| formula | case | method | remark | Zr 3d5/2 BE (vs. E_vac of the adsorbate-free surface, one-point calibration to experiment) [eV] |
|---|---|---|---|---|
| hydroxylated monoclinic ZrO2(-111), with 4.5 bridging OH per nm² | surface Zr atom (bonded to 6 O, and to O of the adsorbate; 1.7 Å below the adsorbate-free surface's top heavy atom) beside reacted BuPO3H2 (split into C4H10O3P (on Zr) and H (on O)), coverage 0.75 per nm² | PBEsol ΔSCF on r²SCAN+rVV10 geometries | its lab check passed, but had no case like this; its calibration, in a metal, may not carry over; other products may be lower; less sure for a transition metal in a compound | 185.88 |